Calculated properties

[r²SCAN+SOC] ScMnC (space group C2/m, #12): Mn orbital magnetic moment (spin quantization axis along [0.80 0 1]) = 0.004 μ_B, C orbital magnetic moment (spin quantization axis along [0.80 0 1]) = -0.001 μ_B, Mn orbital magnetic moment (spin quantization axis along [−0.41 0 1]) = 0.003 μ_B, C orbital magnetic moment (spin quantization axis along [−0.41 0 1]) = -0.002 μ_B
[r²SCAN+SOC] Ta2Nb5Co6 (space group R-3m, #166): MAE per unit volume = 1.15 MJ/m³, magneto-crystalline anisotropy energy E_MCA = 0.22 meV per magnetic atom
[r²SCAN+rVV10 with HSE06 band edges] P63/mmc Lu(0001) on C2/m BiSe2(100) (remark: this method failed a lab check: a barrier's change between two metals on one substrate): barrier height ΦBn = 0.21 eV, barrier height ΦBp = 0.49 eV
[DFT (r2SCAN)] CaPd3Au (space group Imma, #74), 197Au Mössbauer parameters: gold quadrupole splitting Δ = -2.97 mm/s, principal component of the electric field gradient at the gold site = -27.7 ×10²¹ V/m², (Vxx − Vyy)/Vzz at the Au site = 0.24
[r²SCAN+SOC] MnPt6Sn (space group P4/mmm): MAE per unit volume = 2.11 MJ/m³, magneto-crystalline anisotropy energy E_MCA = 1.6 meV per magnetic atom, magnetocrystalline anisotropy field μ₀H_A = 11 T, magnetic hardness parameter √(K/(μ₀M_s²)) = 3.46, theoretical maximum energy product = 44 kJ/m³
[r²SCAN+rVV10] Cs2ReI2Cl4 (space group I4/mmm, #139): TN = 42 K, magnetic ordering temperature in the mean-field approximation = 56 K, bandwidth of spin-wave excitations = 9.9 meV, maximum magnon velocity = 7.4 km/s, slowest spin-wave velocity vsw = 5.8 km/s
[hybrid DFT (HSE06)] zircon GdVO4, Gd 3d5/2 core electrons: EB referred to the valence-band maximum (VBM) = 1179.40 eV
[r²SCAN+rVV10] Ga(010) on a MgO(001) substrate: equilibrium interfacial distance d0 = 3.01 Å
[HSE06+SOC] CaAuP (space group P6_3/mmc, #194): conductivity-to-relaxation-time ratio (undoped, a direction, 300 K) = 6.2 ×10¹⁸ per Ω m s, conductivity-to-relaxation-time ratio (undoped, a direction, 600 K) = 9.9 ×10¹⁸ per Ω m s, conductivity-to-relaxation-time ratio (undoped, a direction, 900 K) = 16 ×10¹⁸ per Ω m s, intrinsic c-axis conductivity per unit relaxation time (σc/τ) at room temperature = 0.45 ×10¹⁸ per Ω m s, intrinsic c-axis conductivity per unit relaxation time (σc/τ) at T = 600 K = 1.8 ×10¹⁸ per Ω m s, intrinsic c-axis conductivity per unit relaxation time (σc/τ) at T = 900 K = 4.0 ×10¹⁸ per Ω m s
[r²SCAN+rVV10] I4_1md NbAs(001)/P-3m1 Hf2N2S(01-11) stack: interface dipole = 0.55 eV
[DFT (r2SCAN)] Rb4IrO4 (space group C2/m), 193Ir Mössbauer spectrum: iridium quadrupole splitting Δ = 8.35 mm/s, principal component of the electric field gradient at the iridium site = 54.1 ×10²¹ V/m², (Vxx − Vyy)/Vzz at the Ir site = 0.01
[DFT (r2SCAN)] IrPt5 (space group C2/m, #12), 193Ir Mössbauer parameters: iridium quadrupole splitting Δ = -0.31 mm/s, principal component of the electric field gradient at the iridium site = -1.98 ×10²¹ V/m², (Vxx − Vyy)/Vzz at the Ir site = 0.38